First-principles data

At the r²SCAN level, an In atom (bonded to 5 O; to 6 O without the defect; 3.31 Å from the defect) at an O vacancy holding two H (charge +2; as one H on metal and a hydroxyl; the missing O was bonded to 4 In; nearest metals In at 2.1 Å, In at 2.5 Å, In at 2.6 Å, In at 3.1 Å and In at 3.7 Å) in amorphous In-Ga-Zn oxide (In:Ga:Zn = 3:1:1) (remark: not checked against measurements; a learned potential made the glass; without the cell's charged background, about 0.2 eV higher per unit of positive charge; with the core hole its sign may differ) shows an initial-state In 1s binding-energy shift (relative to its element's mean in the defect-free film) of 0.00 eV and an initial-state In 1s binding-energy shift (relative to the same atom without the defect) of 0.03 eV.

At the r²SCAN level, an In atom (bonded to 5 O; 3.02 Å from the defect) at interstitial H (charge -1; as H on metal; nearest metals Zn at 1.7 Å, In at 2.1 Å, In at 2.2 Å, In at 3.0 Å and In at 3.0 Å) in amorphous indium-zinc oxide (2:1 In:Zn) (remark: not checked against measurements; a learned potential made the glass; usually not the lowest form at this charge; without the cell's charged background, about 0.2 eV higher per unit of positive charge; with the core hole its sign may differ) shows an initial-state In 1s binding-energy shift (relative to its element's mean in the defect-free film) of 0.27 eV and an initial-state In 1s binding-energy shift (relative to the same atom without the defect) of -0.03 eV.

At the r²SCAN level, an In atom (bonded to 5 O; 3.31 Å from the defect) at an O vacancy (charge 0; the missing O was bonded to 2 In and 1 Ga; nearest metals In at 1.6 Å, Ga at 1.7 Å, In at 2.6 Å, In at 3.3 Å and In at 3.6 Å) in amorphous indium-gallium oxide (2:1 In:Ga) (remark: not checked against measurements; a learned potential made the glass; with the core hole its sign may differ) shows an initial-state In 1s binding-energy shift (relative to its element's mean in the defect-free film) of 0.00 eV and an initial-state In 1s binding-energy shift (relative to the same atom without the defect) of 0.09 eV.

According to r²SCAN, an In atom (bonded to 5 O; 3.30 Å from the defect) at interstitial H (charge -1; as H on metal; nearest metals Zn at 1.7 Å, In at 1.8 Å, In at 2.6 Å, In at 3.3 Å and Ga at 3.7 Å) in amorphous indium gallium zinc oxide with an atomic ratio of In:Ga:Zn = 3:2:1 (remark: not checked against measurements; a learned potential made the glass; usually not the lowest form at this charge; without the cell's charged background, about 0.2 eV higher per unit of positive charge; with the core hole its sign may differ) has an initial-state In 1s binding-energy shift (relative to its element's mean in the defect-free film) of -0.21 eV and an initial-state In 1s binding-energy shift (relative to the same atom without the defect) of -0.53 eV.

According to r²SCAN, an In atom (bonded to 5 O; 2.64 Å from the defect) at interstitial H (charge -1; as a hydroxyl; nearest metals In at 2.6 Å, In at 2.7 Å, In at 2.7 Å, In at 3.0 Å and In at 3.1 Å) in amorphous indium-zinc oxide (5:1 In:Zn) (remark: not checked against measurements; a learned potential made the glass; it may ionize in a larger cell; metals trap two of the electrons, and in HSE06 such forms are almost never as stable as charge +1; includes a lasting rearrangement of the glass; without the cell's charged background, about 0.2 eV higher per unit of positive charge; with the core hole its sign may differ) has an initial-state In 1s binding-energy shift (relative to its element's mean in the defect-free film) of 0.14 eV and an initial-state In 1s binding-energy shift (relative to the same atom without the defect) of 0.56 eV.

According to r²SCAN, an In atom (bonded to 4 O and 1 H; to 4 O without the defect; 1.87 Å from the defect) at an O vacancy holding one H (charge +1; as H on metal; the missing O was bonded to 1 In and 3 Zn; nearest metals Zn at 1.7 Å, In at 1.9 Å, Zn at 2.2 Å, Zn at 2.7 Å and In at 3.3 Å) in amorphous In-Zn oxide (In:Zn = 1:2) (remark: not checked against measurements; a learned potential made the glass; without the cell's charged background, about 0.2 eV higher per unit of positive charge; with the core hole its sign may differ) has an initial-state In 1s binding-energy shift (relative to its element's mean in the defect-free film) of 0.65 eV and an initial-state In 1s binding-energy shift (relative to the same atom without the defect) of 0.27 eV.

At the r²SCAN level, an In atom (with a share of the trapped electrons; neighbours O at 2.06, 2.09 and 2.13 Å; nearest metal Zn at 2.76 Å; 1.78 Å from the defect) at an O vacancy (charge 0; the missing O was bonded to 1 In and 2 Zn; nearest metals Zn at 1.6 Å, Zn at 1.7 Å, In at 1.8 Å, Zn at 2.8 Å and In at 3.0 Å) in amorphous indium gallium zinc oxide with an atomic ratio of In:Ga:Zn = 1:1:4 (remark: not checked against measurements; a learned potential made the glass; with the core hole its sign may differ) shows an initial-state In 1s binding-energy shift (relative to its element's mean in the defect-free film) of -0.12 eV and an initial-state In 1s binding-energy shift (relative to the same atom without the defect) of -0.17 eV.

At the r²SCAN level, an In atom (bonded to 6 O; 3.14 Å from the defect) at an O vacancy (charge +2; the missing O was bonded to 1 In and 2 Ga; nearest metals Ga at 1.8 Å, Ga at 2.3 Å, In at 2.5 Å, In at 3.1 Å and In at 3.4 Å) in amorphous indium-gallium oxide (1:1 In:Ga) (remark: not checked against measurements; a learned potential made the glass; without the cell's charged background, about 0.2 eV higher per unit of positive charge; with the core hole its sign may differ) shows an initial-state In 1s binding-energy shift (relative to its element's mean in the defect-free film) of -0.14 eV and an initial-state In 1s binding-energy shift (relative to the same atom without the defect) of -0.31 eV.